Crystal & Case & Theory & Remark & Result \\
\hline
uncovered (110) face of tungsten & O atom (bonded to C, and to 3 W of the surface) of intact adsorbed acetone, adsorption density 0.88 nm⁻² & r²SCAN+rVV10 & - & d(O–C) 1.50 angstrom; shortest adsorbate–surface O–W distance 2.12 angstrom; longest adsorbate–surface O–W bond 2.34 angstrom; height above the topmost non-hydrogen atom of the adsorbate-free surface 1.4 angstrom \\
dried a-SiO$_{2}$ with strained, exposed Si atoms and 1.4 free OH groups per nm² & O atom (bonded to C, and to Si of the surface) of intact adsorbed benzaldehyde, adsorption density 0.69 nm⁻² & r²SCAN+rVV10 & one small patch, and a learned potential made the glass; the surface is metastable, as it has a lower form; at best metastable, as a reacted form is lower & d(O–C) 1.26 angstrom; adsorbate–substrate bond distance d(O–Si) 1.83 angstrom; height above the topmost non-hydrogen atom of the adsorbate-free surface 0.0 angstrom \\